First-principles data

Compound & Space group & Functional & Result \\
\hline
Bi$_4$La$_2$O$_9$ & C2 & r²SCAN & electron occupation of the 6p subshell per bismuth atom 1.4; Bi 6p-band center vs. VBM (occupied states) -3.71 eV; electron occupation of the 2p subshell per oxygen atom 4.9; O 2p-band center vs. VBM (occupied states) -2.47 eV \\
ThNiPH & P4/nmm & r²SCAN & electron occupation of the 3p subshell per phosphorus atom 3.7; phosphorus 3p band centre (filled states only, Fermi level at zero) -4.50 eV; electron occupation of the 1s subshell per hydrogen atom 1.1; hydrogen 1s band centre (filled states only, Fermi level at zero) -5.40 eV \\
PbC$_{12}$N$_4$H$_{10}$Cl$_2$ & P$\bar{1}$ & r2SCAN+rVV10 & electron occupation of the 2p subshell per nitrogen atom 3.4; N 2p-band center vs. VBM (occupied states) -4.09 eV; electron occupation of the 1s subshell per hydrogen atom 0.7; H 1s-band center vs. VBM (occupied states) -6.18 eV; electron occupation of the 3p subshell per chlorine atom 5.5; Cl 3p-band center vs. VBM (occupied states) -1.82 eV \\
Ga$_3$Sr$_3$Ge$_2$SbO$_{14}$ & P321 & r²SCAN & electron occupation of the 2p subshell per oxygen atom 5.1; O 2p-band center vs. VBM (occupied states) -1.77 eV \\
C$_2$H$_7$CmO$_8$S & P$\bar{1}$ & r2SCAN+rVV10 & per-atom curium 6d orbital population (occupied states) 1.1; center of gravity of occupied Cm 6d states relative to the valence band edge E$_v$ -4.38 eV; per-atom curium 5f orbital population (occupied states) 7.1; center of gravity of occupied Cm 5f states relative to the valence band edge E$_v$ -0.60 eV; electron occupation of the 1s subshell per hydrogen atom 0.5; H 1s-band center vs. VBM (occupied states) -5.68 eV \\
GaCu$_2$Sc$_6$ & Immm & r²SCAN & electron occupation of the 3d subshell per scandium atom 1.8; scandium 3d band centre (filled states only, Fermi level at zero) -1.32 eV; electron occupation of the 3d subshell per copper atom 9.6; copper 3d band centre (filled states only, Fermi level at zero) -3.69 eV; electron occupation of the 4s subshell per gallium atom 1.3; gallium 4s band centre (filled states only, Fermi level at zero) -6.47 eV \\
BaAgCsBr$_4$ & P2$_1$/m & r2SCAN+rVV10 & electron occupation of the 4p subshell per bromine atom 5.7; Br 4p-band center vs. VBM (occupied states) -1.93 eV \\
AlMn$_2$Ba$_2$F$_{11}$ & P3$_2$ & r2SCAN+U & electron occupation of the 2p subshell per fluorine atom 5.8; F 2p-band center vs. VBM (occupied states) -4.53 eV \\
BaAuIn2Ga & I4mm & r²SCAN & electron occupation of the 5p subshell per barium atom 6.0; barium 5p band centre (filled states only, Fermi level at zero) -13.68 eV; electron occupation of the 5d subshell per gold atom 9.6; gold 5d band centre (filled states only, Fermi level at zero) -4.81 eV; electron occupation of the 5s subshell per indium atom 1.2; indium 5s band centre (filled states only, Fermi level at zero) -5.38 eV \\
langasite-type SnGa$_5$La$_3$O$_{14}$ & - & r²SCAN & electron occupation of the 4p subshell per gallium atom 0.8; Ga 4p-band center vs. VBM (occupied states) -2.84 eV; electron occupation of the 5s subshell per tin atom 0.6; Sn 5s-band center vs. VBM (occupied states) -5.81 eV; electron occupation of the 5p subshell per tin atom 0.9; Sn 5p-band center vs. VBM (occupied states) -3.21 eV \\
Al$_2$CaSr$_2$P$_4$ & C2/m & r²SCAN & electron occupation of the 3p subshell per aluminum atom 1.9; electron occupation of the 3p subshell per phosphorus atom 4.5; P 3p-band center vs. VBM (occupied states) -2.47 eV \\
Pd4GaSn & Pnma & r²SCAN & electron occupation of the 4d subshell per palladium atom 9.4; palladium 4d band centre (filled states only, Fermi level at zero) -2.91 eV; electron occupation of the 4s subshell per gallium atom 1.2; gallium 4s band centre (filled states only, Fermi level at zero) -7.03 eV; electron occupation of the 4p subshell per gallium atom 2.1; gallium 4p band centre (filled states only, Fermi level at zero) -3.66 eV \\
IrMoTa$_2$ & P4/mmm & r²SCAN & electron occupation of the 5d subshell per tantalum atom 3.8; tantalum 5d band centre (filled states only, Fermi level at zero) -3.31 eV; electron occupation of the 4d subshell per molybdenum atom 5.4; molybdenum 4d band centre (filled states only, Fermi level at zero) -2.66 eV; electron occupation of the 5d subshell per iridium atom 7.8; iridium 5d band centre (filled states only, Fermi level at zero) -4.14 eV \\
ThAlCsS$_4$ & P2$_1$/m & r2SCAN+rVV10 & electron occupation of the 5p subshell per cesium atom 6.0; Cs 5p-band center vs. VBM (occupied states) -7.50 eV; electron occupation of the 3p subshell per aluminum atom 1.6; electron occupation of the 6d subshell per thorium atom 2.2; electron occupation of the 5f subshell per thorium atom 0.6; Th 5f-band center vs. VBM (occupied states) -1.48 eV \\
Rh$_2$SrF$_{11}$ & I4/mcm & r²SCAN & electron occupation of the 4d subshell per rhodium atom 6.5; Rh 4d-band center vs. VBM (occupied states) -4.10 eV; electron occupation of the 2p subshell per fluorine atom 5.5; F 2p-band center vs. VBM (occupied states) -3.66 eV \\
CeLaBr$_6$ & P$\bar{6}$ & r2SCAN+U & electron occupation of the 4p subshell per bromine atom 5.4; Br 4p-band center vs. VBM (occupied states) -2.10 eV \\